Computed values

formula  symmetry  system  functional  result  experiment
PtTi  P4/nmm  spin polarization neglected  r2SCAN meta-GGA  enthalpy of formation -0.8 eV per atom  -
Sr2Cu2CoO2S2  I4/mmm  (103) surface  r2SCAN meta-GGA  surface formation energy 0.8 J m-2  -
AsCaLi(102) surface  Pnma  -  r2SCAN meta-GGA  surface formation energy 0.8 J m-2  -
TbCoGa4Ge  P4/mmm  -  r2SCAN meta-GGA  density 7.89 g/cc; E$_{hull}$ (compound itself excluded from the hull) 37 meV per atom; density of states at the Fermi energy 0.45 per eV per atom  -
CaZrGeO5  P-1  -  r2SCAN meta-GGA  net magnetization 0.0 Bohr magnetons per atom  -
Y3N2  R-3m  (0001) surface  r2SCAN meta-GGA  surface formation energy 1.0 J m-2  -
Cu$_{13}$Ga$_2$  P$\bar{1}$  -  r2SCAN meta-GGA  ratio of the DOS at E$_F$ to the average DOS on the emptier side 1.142; average density of states on the emptier side 0.25 per eV per atom  -
Cs3SiF7  P4/mbm  (310) surface  r2SCAN meta-GGA  surface formation energy 0.2 J m-2  -
SbSiTe3  R-3, No. 148  -  r²SCAN+rVV10  V/N 32 Å3/atom  -
As$_3$Cd$_2$Ge$_2$N  C2  -  r2SCAN meta-GGA  density 5.85 g/cc; E$_{hull}$ (compound itself excluded from the hull) 115 meV per atom; cohesive energy per atom 2.96 eV per atom; density of states at the Fermi energy 0.00 per eV per atom  -
Al$_2$C$_3$Ti$_5$  R$\bar{3}$m  -  r2SCAN meta-GGA  density 4.16 g/cc; E$_{hull}$ (compound itself excluded from the hull) 0 meV per atom; cohesive energy per atom 6.19 eV per atom; density of states at the Fermi energy 0.31 per eV per atom  -
LiNbO3-type MgTiO3  R3c  -  r2SCAN meta-GGA  enthalpy of formation -3.2 eV per atom  MgTiO3 (geikielite, rhombohedral, R-3): formation enthalpy = -1573 kJ/mol (298 K)